DFT-PBEsol run on VGe2Sb in R3m, (11-20) surface, 3.6 Å film finished: γ_surf = 0.8 J m⁻²
EAM (force field) run on L11 CuNi, (101̄0) surface plane, film thickness 5.0 Å finished: γ_surf = 1.8 J m⁻²
MACE-MPA-0 (machine-learned potential) run on chalcopyrite MgN₂Si, (110) surface plane, film thickness 14.7 Å finished: γ_surf = 2.3 J m⁻²
DFT-PBEsol run on hcp Ag, (101̄0) surface plane, film thickness 12.4 Å finished: γ_surf = 1.0 J m⁻²; vs measured: Ag (Fm-3m): mean surface energy = 1.14 J/m²
DFT-PBE run on alpha-Ga2O3 in R-3c, (0001) surface, 9.0 Å film finished: γ_surf = 0.9 J m⁻²
DFT (r2SCAN) run on AlSc₂ in #194, (101̄0) surface plane, film thickness 16.8 Å finished: γ_surf = 1.5 J m⁻²
PBEsol+D3(BJ) run on high-temperature clinoenstatite (MgSiO3) in C2/c, (001) surface, 7.4 Å film (remark: doubtful: it includes the strain energy of another functional's geometry) finished: γ_surf = 1.8 J m⁻²
r2SCAN+rVV10 run on HgP4 in P21/c, (010) surface, 7.8 Å film finished: γ_surf = 0.9 J m⁻²
DFT-PBEsol run on MgO₂Pb in #129, (100) surface plane, film thickness 4.0 Å finished: γ_surf = 0.7 J m⁻²
DFT-PBEsol run on delafossite AlAuO₂ in #166, (112̄0) surface plane, film thickness 5.8 Å finished: γ_surf = 1.3 J m⁻²
MACE-MPA-0 (machine-learned potential) run on InN₂Sc in #12, (100) surface plane, film thickness 13.7 Å finished: γ_surf = 0.8 J m⁻²
EAM (force field) run on AgCu in R-3m, (11-20) surface, 9.6 Å film finished: γ_surf = 1.3 J m⁻²